Simulation summary

fluorite-type PtGa2 [Fm-3m] was studied in PET-OMAD-S (machine-learned potential), where its softest optical mode frequency at q = 0 (negative if unstable) equals 169.4 cm^-1.
Within GW (G0W0 from LDA), Ga2AlPAs2 [#156] (uniaxial strain ∥ [0001]: +1.2%) is found to have a calculated Eg of 1.09 eV.